DFT results

Pd3Au (I4/mmm), on the lattice of AuCu3; r2SCAN; mean distance to the nearest neighbour 2.641 Å; mean distance from the Pd site to its 12 nearest neighbours 2.642 Å
WVNbTi (F-43m), +1.5% biaxial strain in the (001) plane, other dimensions held; r2SCAN; mean distance to the nearest neighbour 2.771 Å; shortest distance from V to its first shell of neighbours 2.771 Å; longest distance from V to its first shell of neighbours 2.771 Å
magnesium indium selenide (I-42m), +1.6% biaxial strain in the (110) plane, other dimensions held; HSE06; mean distance to the nearest neighbour 2.606 Å; shortest distance from Mg to its first shell of neighbours 2.603 Å; longest distance from Mg to its first shell of neighbours 2.605 Å
PtNi (R-3m), on the lattice of RuPt; r2SCAN; mean distance to the nearest neighbour 2.603 Å; mean distance from the Ni site to its 12 nearest neighbours 2.659 Å
Fe2Sr2OS2H2 (I4/mmm), on the lattice of Sr2Fe2OS2F2; r2SCAN; mean distance to the nearest neighbour 2.350 Å; mean distance from the H site to its 4 nearest neighbours 2.469 Å
Y3LaSr3O9 (R3), on the lattice of Ba3LaY3O9; r2SCAN; mean distance to the nearest neighbour 2.324 Å; mean distance from the Sr site to its first shell of neighbours 2.683 Å
HgAg2GeS3Te (Cm), +3% biaxial strain in the (001) plane, other dimensions held; r2SCAN; mean distance to the nearest neighbour 2.434 Å; shortest distance from Hg to its first shell of neighbours 2.630 Å; longest distance from Hg to its first shell of neighbours 2.797 Å
ZrTe2S6 (C2/m), -3% biaxial strain in the (001) plane, other dimensions held; r²SCAN+D3(BJ); mean distance to the nearest neighbour 2.591 Å; shortest distance from Zr to its first shell of neighbours 2.564 Å; longest distance from Zr to its first shell of neighbours 2.569 Å
Cu2SnTe3 (Imm2), +1.6% biaxial strain in the (001) plane, other dimensions held; r2SCAN; mean distance to the nearest neighbour 2.639 Å; shortest distance from Te to its first shell of neighbours 2.601 Å; longest distance from Te to its first shell of neighbours 2.889 Å
MoV6 (R-3), +3% biaxial strain in the (0001) plane, other dimensions held; r2SCAN; mean distance to the nearest neighbour 2.613 Å; shortest distance from V to its first shell of neighbours 2.610 Å; longest distance from V to its first shell of neighbours 3.108 Å
IrRuSc2 (Fm-3m), on the lattice of Sc2RuCo; r2SCAN; mean distance to the nearest neighbour 2.732 Å; mean distance from the Ir site to its 8 nearest neighbours 2.732 Å
RhYLi2O4 (P2/m), on the lattice of Li2ScRhO4; PBEsol; mean distance to the nearest neighbour 2.036 Å; mean distance from the Y site to its 6 nearest neighbours 2.195 Å